Within GGA-PBEsol, CoPd4Ni2Cu (P4mm) is found to have a volume per atom of 13 Å³ per atom.

Ca$_{3}$TaO$_{6}$ (No. 12) was studied in MACE-MPA-0 (machine-learned potential), where its volume per atom equals 14 Å³ per atom.